- monoclinic LuNbO4 (110) on orthorhombic MgTe2O5 (010): r2SCAN+rVV10 with HSE06 band edges valence offset (film less substrate) -1.06 eV, conduction offset (film less substrate) 0.870 eV
- monoclinic ZrO2 (110) on monoclinic LuNbO4 (010): r2SCAN+rVV10 with HSE06 band edges valence offset (film less substrate) 1.06 eV, conduction offset (film less substrate) 1.06 eV
- F-43m GaP(110) on Pnma MoO3(100): r2SCAN+rVV10 with HSE06 band edges valence offset (film less substrate) 2.26 eV, conduction offset (film less substrate) 1.27 eV
- cubic CaSe (100) on cubic TiNiSn (100): r2SCAN+rVV10 with HSE06 band edges valence offset (film less substrate) -1.99 eV, conduction offset (film less substrate) 0.262 eV
- monoclinic InTaO4 (110) on orthorhombic GdAlO3 (100): r2SCAN+rVV10 with HSE06 band edges (remark: 4f levels left out) valence offset (film less substrate) 0.551 eV, conduction offset (film less substrate) -0.927 eV
- Cmc21 ZrGeTe4(010) on I-42d CuInS2(110): r2SCAN+rVV10 with HSE06 band edges valence offset (film less substrate) 0.562 eV, conduction offset (film less substrate) 0.0121 eV
- fluorite-type HgF2 (110) on orthorhombic BaZnF4 (110): r2SCAN+rVV10 with HSE06 band edges valence offset (film less substrate) -0.484 eV, conduction offset (film less substrate) -5.17 eV
- cubic SrTiO3 (110) on tetragonal Ga2AsP (100) [zincblende (110)], coincidence cell 4: r2SCAN+rVV10 with HSE06 band edges valence offset (film less substrate) -1.99 eV, conduction offset (film less substrate) -0.413 eV